Computed values

With r2SCAN, we obtain for chalcopyrite copper indium diselenide [I-42d] a density of 5.68 g/cm³, an energy above competing phases of -35 meV/atom, a cohesive energy of 3.40 eV/atom and a states at Fermi level of 0.00 per eV per atom. When CuInSe2 (I-42d) is measured, the density is 5.77 g/cm³ (chalcopyrite) and the cohesive energy is 3.239 eV per atom (heat of atomization).

With r2SCAN+rVV10, we obtain for Cu2CdSiTe2Se2 [Fmm2] a density of 5.71 g/cm³, an energy above competing phases of 32 meV/atom and a cohesive energy of 3.41 eV/atom.

Calculations on scheelite-type potassium perrhenate with r2SCAN yield a density of 4.73 g/cm³, an energy above competing phases of -211 meV/atom and a cohesive energy of 5.35 eV/atom. As measured, it has a density of 4.68 g/cm³ (tetragonal).

Calculations on Hf2Mn3Si [P63/mmc] with r2SCAN yield a density of 10.11 g/cm³, an energy above competing phases of 49 meV/atom, a cohesive energy of 4.92 eV/atom and a states at Fermi level of 0.65 per eV per atom.

With r2SCAN+rVV10, we obtain for NdBrF2 [R-3m] a density of 5.73 g/cm³ and an energy above competing phases of -14 meV/atom.

With r2SCAN, we obtain for Dy2Hg3 [R-3m] a density of 12.49 g/cm³, an energy above competing phases of 80 meV/atom and a states at Fermi level of 0.38 per eV per atom.

Calculations on Ag2CuTaTe4 [P-42m] with r2SCAN yield a density of 6.51 g/cm³, an energy above competing phases of -6 meV/atom and a cohesive energy of 3.63 eV/atom.

With r2SCAN+rVV10, we obtain for InSn2S4 [R-3m] a density of 4.91 g/cm³, an energy above competing phases of 78 meV/atom, a cohesive energy of 3.64 eV/atom and a states at Fermi level of 0.37 per eV per atom.